First-principles data

pristine rhodium (111) substrate, surface Rh atom (bonded to 9 Rh, and to O of the adsorbate; 0.1 Å above the adsorbate-free surface's top heavy atom; one of 3 alike) beside the adsorbed product of the step OH* → O* + H* (earlier: OH is adsorbed alone), coverage = 1.01/nm2 by RPBE ΔSCF on r2SCAN+rVV10 geometries (remark: the product may have lower forms) → BE(Rh 3d5/2) relative to the Fermi edge with single-line experimental calibration 307.10 eV, binding energy offset of the rhodium 3d5/2 photoemission peak from the substrate's own peak -0.12 eV